DFT results

1. (101) surface of α-cristobalite SiO2 with Si-CH3 groups at a coverage of 4.9 nm⁻², F atom (in C4F6; bonded to C; F-C 1.31 Å; one of 3 alike) of reacted hexafluorobutadiene (turned into C5H3F6 (with CH3 from the slab, on Si)), coverage = 0.61/nm2: r2SCAN on r2SCAN+rVV10 geometries (remark: other products may be lower) F Bader charge (ground state) -0.66 e, Bader charge of F with the core hole (hole charge included) 0.07 e, number of electrons gained by the adsorbate on core-hole formation from Bader analysis, which overestimates the charge transfer 0.14, full span of initial-state F 1s XPS shifts within the set of like atoms (highest − lowest) 0.55 eV
2. fluorinated α-Al2O3(1-102), with 8.2 terminal F and 8.2 bridging F per nm², surface F atom (bonded to 3 Al; 1.5 Å below the surface's top heavy atom; one of 10 alike): r2SCAN on r2SCAN+rVV10 geometries (remark: the surface is metastable, as it has a lower form) F Bader charge (ground state) -0.89 e, Bader charge of F with the core hole (hole charge included) -0.09 e